Within AM05, STO in P63/mmc, hexagonal is found to have a m_h* (harmonic average over directions) of 1.461 mₑ.
Within PBE+D4, AuCu2I3 in P3m1 (+2.4% uniaxial strain along [11-20], other dimensions held) is found to have a m_h* (harmonic average over directions) of 0.312 mₑ, an E(ε) − E(0) of 2.909 meV/atom and a longitudinal stress in uniaxial tension (+) or compression (−) of 1.237 GPa.
indium phosphide was studied in PBE, where its m_h* (harmonic average over directions) equals 0.133 mₑ. In experiments on it, the hole mass is 0.4 m_e (averaged).
Within r2SCAN, Hg2Mg2STe3 in Pmm2, orthorhombic is found to have a m_h* (harmonic average over directions) of 0.254 mₑ.